Task: estimate the SevenNet-l3i5 (machine-learned potential) result for Sr$_{3}$In$_{2}$O$_{5}$Te in P4/mmm, #123.
Answer: elastic constant C44 22.05 GPa, Poisson's ratio (Hill average) 0.339, longitudinal speed of sound in a polycrystal 4.427 km/s, transverse speed of sound in a polycrystal 2.187 km/s and elastic Debye temperature 274.4 K

Q: What does PET-OMat-S (machine-learned potential) give for Cr$_{2}$FeGaN in P4/mmm, #123?
A: The elastic constant C44 is 93.12 GPa, the Poisson's ratio (Hill average) is 0.236, the longitudinal speed of sound in a polycrystal is 6.255 km/s, the transverse speed of sound in a polycrystal is 3.675 km/s and the elastic Debye temperature is 544.7 K.

Task: estimate the PET-OMat-S (machine-learned potential) result for Co4ZnGa3 in R-3m.
Answer: elastic constant C44 69.69 GPa, Poisson's ratio (Hill average) 0.298, longitudinal speed of sound in a polycrystal 5.596 km/s, transverse speed of sound in a polycrystal 3.001 km/s and elastic Debye temperature 436.8 K

Q: What does PBEsol give for InAl$_{5}$PSb$_{5}$ in P3m1, #156 (with the lattice vectors of InGa$_{5}$PSb$_{5}$)?
A: The elastic constant C44 is 24.76 GPa, the Poisson's ratio (Hill average) is 0.297, the longitudinal speed of sound in a polycrystal is 4.665 km/s, the transverse speed of sound in a polycrystal is 2.506 km/s and the elastic Debye temperature is 274.1 K.

Task: estimate the PET-OMat-S (machine-learned potential) result for Cu3BS4 in I-42m.
Answer: elastic constant C44 32.87 GPa, Poisson's ratio (Hill average) 0.366, longitudinal speed of sound in a polycrystal 5.543 km/s, transverse speed of sound in a polycrystal 2.547 km/s and elastic Debye temperature 339.7 K

Q: What does PET-OMat-S (machine-learned potential) give for SrCaCd2O4 in I4/mmm?
A: The elastic constant C44 is 5.69 GPa and the Poisson's ratio (Hill average) is 0.344.

Q: What does MACE-MPA-0 (machine-learned potential) give for Cd5Hg2Te7 in R3m?
A: The elastic constant C44 is 10.62 GPa, the Poisson's ratio (Hill average) is 0.336, the longitudinal speed of sound in a polycrystal is 2.915 km/s, the transverse speed of sound in a polycrystal is 1.448 km/s and the elastic Debye temperature is 145.3 K.

Task: estimate the MACE-MPA-0 (machine-learned potential) result for Hf$_{2}$Rh$_{2}$GaAl in P$\bar{6}$m2, #187.
Answer: elastic constant C44 23.33 GPa, Poisson's ratio (Hill average) 0.386, longitudinal speed of sound in a polycrystal 4.347 km/s, transverse speed of sound in a polycrystal 1.871 km/s and elastic Debye temperature 245.8 K

Task: estimate the PBEsol result for Y$_{2}$CoCrO$_{6}$ in R$\bar{3}$, #148.
Answer: elastic constant C44 93.16 GPa, largest spin moment on one atom 2.137 μB, Poisson's ratio (Hill average) 0.326, longitudinal speed of sound in a polycrystal 7.159 km/s, transverse speed of sound in a polycrystal 3.640 km/s and elastic Debye temperature 558.5 K

Q: What does Stillinger-Weber (force field) give for Zn4SSeTe2 in P-4m2?
A: The elastic constant C44 is 37.42 GPa, the Poisson's ratio (Hill average) is 0.323, the longitudinal speed of sound in a polycrystal is 4.903 km/s, the transverse speed of sound in a polycrystal is 2.505 km/s and the elastic Debye temperature is 286.1 K.

Task: estimate the PET-MAD-S 1.6 (machine-learned potential) result for SrPbCu$_{2}$As$_{2}$ in P$\bar{3}$m1, #164.
Answer: elastic constant C44 26.90 GPa, Poisson's ratio (Hill average) 0.279, longitudinal speed of sound in a polycrystal 3.745 km/s, transverse speed of sound in a polycrystal 2.074 km/s and elastic Debye temperature 246.3 K

Q: What does N12 give for BaSrPb in P4/nmm, #129?
A: The elastic constant C44 is 7.70 GPa, the Poisson's ratio (Hill average) is 0.276, the longitudinal speed of sound in a polycrystal is 2.448 km/s, the transverse speed of sound in a polycrystal is 1.361 km/s and the elastic Debye temperature is 128.4 K.

Task: estimate the EAM (force field) result for Pt$_{2}$CuAl$_{4}$ in I4/mmm, #139.
Answer: elastic constant C44 48.90 GPa, Poisson's ratio (Hill average) 0.335, longitudinal speed of sound in a polycrystal 4.234 km/s, transverse speed of sound in a polycrystal 2.111 km/s and elastic Debye temperature 286.7 K

Q: What does SevenNet-0 (machine-learned potential) give for ScPtCo$_{2}$ in P4/mmm, #123 (remark: doubtful: it relaxed to a cell whose proportions differ from the given one's by over 8%)?
A: The elastic constant C44 is 47.86 GPa and the Poisson's ratio (Hill average) is 0.399.

Task: estimate the SevenNet-0 (machine-learned potential) result for Ta$_{4}$V$_{2}$MnFe in P4/mmm, #123.
Answer: elastic constant C44 37.52 GPa, Poisson's ratio (Hill average) 0.400, longitudinal speed of sound in a polycrystal 4.690 km/s, transverse speed of sound in a polycrystal 1.914 km/s and elastic Debye temperature 262.3 K

Task: estimate the MACE-MPA-0 (machine-learned potential) result for Ti$_{2}$N$_{2}$Te in P$\bar{3}$m1, #164.
Answer: elastic constant C44 48.48 GPa, Poisson's ratio (Hill average) 0.338, longitudinal speed of sound in a polycrystal 5.113 km/s, transverse speed of sound in a polycrystal 2.528 km/s and elastic Debye temperature 346.9 K

Q: What does SevenNet-0 (machine-learned potential) give for Y3Pd2Cd in P4/mmm?
A: The elastic constant C44 is 20.32 GPa, the Poisson's ratio (Hill average) is 0.390, the longitudinal speed of sound in a polycrystal is 3.690 km/s, the transverse speed of sound in a polycrystal is 1.566 km/s and the elastic Debye temperature is 184.3 K.

Task: estimate the SevenNet-l3i5 (machine-learned potential) result for TaIrNi2 in P4/mmm (on the lattice of TaCoNi2).
Answer: elastic constant C44 95.25 GPa, Poisson's ratio (Hill average) 0.388, longitudinal speed of sound in a polycrystal 5.609 km/s, transverse speed of sound in a polycrystal 2.397 km/s and elastic Debye temperature 349.1 K

Task: estimate the r2SCAN result for γ′-TaCo$_{3}$.
Answer: elastic constant C44 188.8 GPa, Poisson's ratio (Hill average) 0.259, longitudinal speed of sound in a polycrystal 6.116 km/s, transverse speed of sound in a polycrystal 3.487 km/s and elastic Debye temperature 508.4 K

Task: estimate the PET-OMat-S (machine-learned potential) result for Nb$_{2}$CSb MAX phase in P6$_{3}$/mmc, #194.
Answer: elastic constant C44 100.5 GPa, Poisson's ratio (Hill average) 0.288, longitudinal speed of sound in a polycrystal 5.823 km/s, transverse speed of sound in a polycrystal 3.175 km/s and elastic Debye temperature 417.6 K

Task: estimate the r2SCAN result for In$_{4}$Ga$_{3}$P$_{6}$Sb in R3m, #160.
Answer: elastic constant C44 33.91 GPa, Poisson's ratio (Hill average) 0.269, Vickers hardness (empirical estimate) 5.675 GPa, longitudinal speed of sound in a polycrystal 5.030 km/s, transverse speed of sound in a polycrystal 2.826 km/s and elastic Debye temperature 321.9 K

Task: estimate the PET-OMat-S (machine-learned potential) result for MoCo$_{4}$Ga$_{3}$ in I4/mmm, #139.
Answer: elastic constant C44 90.27 GPa, Poisson's ratio (Hill average) 0.311, longitudinal speed of sound in a polycrystal 5.465 km/s, transverse speed of sound in a polycrystal 2.862 km/s and elastic Debye temperature 410.8 K

Q: What does Stillinger-Weber (force field) give for Cd$_{2}$Hg$_{2}$STe$_{3}$ in R3m, #160?
A: The elastic constant C44 is 17.14 GPa, the Poisson's ratio (Hill average) is 0.322, the longitudinal speed of sound in a polycrystal is 3.252 km/s, the transverse speed of sound in a polycrystal is 1.667 km/s and the elastic Debye temperature is 176.2 K.

Q: What does MACE-MPA-0 (machine-learned potential) give for HfFe4Al8 in I4/mmm (at 5 GPa)?
A: The elastic constant C44 is 74.92 GPa, the Poisson's ratio (Hill average) is 0.252, the longitudinal speed of sound in a polycrystal is 7.003 km/s, the transverse speed of sound in a polycrystal is 4.033 km/s and the elastic Debye temperature is 558.6 K.

Task: estimate the PET-MAD-S 1.6 (machine-learned potential) result for RbAgC$_{2}$ in P4$_{2}$/mmc, #131.
Answer: elastic constant C44 1.68 GPa and Poisson's ratio (Hill average) 0.303

Q: What does PET-OMat-S (machine-learned potential) give for Pb$_{3}$Zn$_{2}$Te$_{5}$ in R$\bar{3}$m, #166?
A: The elastic constant C44 is 15.49 GPa, the Poisson's ratio (Hill average) is 0.418, the longitudinal speed of sound in a polycrystal is 2.577 km/s, the transverse speed of sound in a polycrystal is 0.969 km/s and the elastic Debye temperature is 104.6 K.

Task: estimate the MACE-MPA-0 (machine-learned potential) result for V5Ni in P63/mmc.
Answer: elastic constant C44 42.36 GPa, Poisson's ratio (Hill average) 0.360, longitudinal speed of sound in a polycrystal 5.389 km/s, transverse speed of sound in a polycrystal 2.522 km/s and elastic Debye temperature 356.4 K

Task: estimate the PET-OMat-S (machine-learned potential) result for YIn$_{3}$C$_{3}$ in P6$_{3}$/mmc, #194.
Answer: elastic constant C44 62.66 GPa, Poisson's ratio (Hill average) 0.234, longitudinal speed of sound in a polycrystal 5.426 km/s, transverse speed of sound in a polycrystal 3.199 km/s and elastic Debye temperature 413.4 K

Q: What does PET-OMat-S (machine-learned potential) give for TaCo4Al5 in P4/mmm?
A: The elastic constant C44 is 132.2 GPa, the Poisson's ratio (Hill average) is 0.259, the longitudinal speed of sound in a polycrystal is 6.421 km/s, the transverse speed of sound in a polycrystal is 3.663 km/s and the elastic Debye temperature is 520.8 K.

Q: What does MACE-MPA-0+D3(BJ) (machine-learned potential) give for YBr$_{3}$ in R$\bar{3}$, #148?
A: The elastic constant C44 is 5.37 GPa and the Poisson's ratio (Hill average) is 0.268.

Q: What does PET-OMAD-S+D3(BJ) (machine-learned potential) give for rhombohedral YOCl?
A: The elastic constant C44 is 13.82 GPa and the Poisson's ratio (Hill average) is 0.288.

Task: estimate the PET-MAD-S 1.6 (machine-learned potential) result for Hf$_{2}$RhZn$_{3}$ in P4mm, #99.
Answer: elastic constant C44 60.33 GPa, Poisson's ratio (Hill average) 0.326, longitudinal speed of sound in a polycrystal 3.955 km/s, transverse speed of sound in a polycrystal 2.009 km/s and elastic Debye temperature 263.9 K